Calculated properties

| Formula | System | Theory | Remark | Core-level C 1s binding-energy shift (relative to C bonded to 3 H and C in gaseous Sr(C5Me5)2) [eV] | Initial-state part of the C 1s shift (relative to C bonded to 3 H and C in gaseous Sr(C5Me5)2) [eV] | Final-state (screening) part of the C 1s shift (relative to C bonded to 3 H and C in gaseous Sr(C5Me5)2) [eV] |
|---|---|---|---|---|---|---|
| (101) face of alpha-cristobalite SiO2 carrying 4.9 hydroxyls per square nanometre as single silanols | C atom (bonded to 3 H and C; one of 10 alike) of intact adsorbed Sr(C5Me5)2, coverage 0.61 × 10¹⁴ cm⁻² | r²SCAN ΔSCF on r²SCAN+rVV10 geometries | not checked against measurements; at best metastable, as a reacted form is lower | -1.02 | -0.20 | -0.82 |